formula & space group & case & theory & minimum O-Al distance [angstrom] & distance of the oxygen atom from its nominal lattice position [angstrom] \\
\hline
cubic NiAl intermetallic & Pm$\bar{3}$m & off-center C_Ni paired with off-center O_Ni, CsCl-type, 108-site supercell, C–O separation 2.73 Å, lattice-site separation 2.86 Å, no shared host neighbors, C coordinated to 1 Ni and 4 Al, O to 4 Al & r2SCAN meta-GGA & 1.92 & 1.38 \\